{"compound": "CuPt-ordered GaAs0.5Sb0.5", "method": "PBE", "B0 [GPa]": 51}
{"compound": "ordered ZnS0.5Se0.5", "space_group": "P4/mmm", "method": "PBEsol", "B0 [GPa]": 96}
{"compound": "ordered In0.5Ga0.5Se", "space_group": "P4/mmm", "method": "PBEsol", "B0 [GPa]": 63}
{"compound": "CaAuAs", "space_group": "P63/mmc", "method": "PBE", "B0 [GPa]": 63}
{"compound": "WMoS2Te2", "space_group": "P-6m2", "method": "MACE-MPA-0+D3(BJ) (machine-learned potential)", "B0 [GPa]": 44}
{"compound": "Al4PAs2Sb", "space_group": "Amm2", "method": "SevenNet-l3i5+D3(BJ) (machine-learned potential)", "B0 [GPa]": 64}
{"compound": "lead titanium oxide", "space_group": "Pm-3m", "system": "on the lattice of PbHfO3", "method": "PBE", "B0 [GPa]": 88, "expt.": "unstrained PbTiO3 (P4mm): bulk modulus = 81.56 GPa"}
{"compound": "wurtzite ZnO", "space_group": "P63mc", "method": "LDA", "B0 [GPa]": 158, "expt.": "bulk modulus = 141.4 GPa"}
{"compound": "Au", "space_group": "Fm-3m", "method": "PBEsol", "B0 [GPa]": 155, "expt.": "bulk modulus = 171.7 GPa (298 K, adiabatic, from single-crystal constants)"}
{"compound": "In6PAs5", "space_group": "P3m1", "method": "PBEsol", "B0 [GPa]": 57}
{"compound": "GeSi7", "space_group": "I-42m", "method": "GFN1-xTB (tight binding)", "B0 [GPa]": 82}
{"compound": "Y2ScGaN4", "space_group": "I4/mmm", "method": "SevenNet-l3i5 (machine-learned potential)", "B0 [GPa]": 171}
{"compound": "Li2ZnOSe", "space_group": "P4/mmm", "method": "PBE", "B0 [GPa]": 74}
{"compound": "Al2PAs", "space_group": "R3m", "method": "LDA", "B0 [GPa]": 82}
{"compound": "ordered AgCl0.5I0.5", "space_group": "R-3m", "method": "MACE-MPA-0 (machine-learned potential)", "B0 [GPa]": 35}
{"compound": "pyrochlore lutetium hafnate", "space_group": "Fd-3m", "method": "MACE-MPA-0 (machine-learned potential)", "B0 [GPa]": 193}